First-principles data

| compound | space group | case | functional | average outward breathing displacement of the defect's nearest neighbours [angstrom] | largest atomic shift in the host crystal [angstrom] |
|---|---|---|---|---|---|
| SnGeSSe | Pm, #6 | neutral sulfur vacancy (V_{S}) (site 4 of 4), 32-atom cell | rev-vdW-DF2 | 0.159 | 0.904 |
| Al3B3P4As2 | P3m1, #156 | neutral arsenic vacancy (V_{As}) (4-fold site), 48-atom cell | DFT-r2SCAN | -0.156 | 0.310 |
| Ag2CuSn | P4/mmm | neutral Cu-on-Sn antisite, 32-atom cell | DFT-r2SCAN | -0.101 | 0.118 |
| Nb-W-Al compound Nb5W4Al | P4/mmm, #123 | neutral aluminum-on-tungsten antisite (Al_{W}) (14-fold site), 40-atom cell | DFT-r2SCAN | 0.014 | 0.062 |
| CdZn4SeTe4 | Cm, #8 | neutral tellurium vacancy (V_{Te}) (site 4 of 4), 30-atom cell | DFT-HSE06 | -0.035 | 1.271 |
| U2N2S | P-3m1 | neutral N vacancy, 30-atom cell | DFT-PBEsol | 0.084 | 0.174 |
| In5AlP4As2 | Pm, #6 | neutral aluminum-on-phosphorus antisite (Al_{P}) (site 4 of 4), 24-atom cell | DFT-r2SCAN | 0.116 | 0.267 |
| CsAgCl3 | I4/mmm | neutral Ag vacancy (4-fold site), 40-atom cell | DFT-r2SCAN | 0.301 | 0.301 |